DFT results

TASK on r2SCAN geometries predicts that AlSb (F-43m) at a substitutional Sn doping level of 5.4×10²⁰ cm⁻³ (Al-site dopant fraction x = 3.12%) (periodic array of neutral dopants, at the undoped r2SCAN+rVV10 lattice, no spin-orbit coupling) (remark: not checked against measurements) has a supercell magnetic moment per dopant atom of 0.85 μB, an on-site magnetic moment of tin of 0.12 μB and a magnetic moment on the neighbours of Sn of 0.33 μB.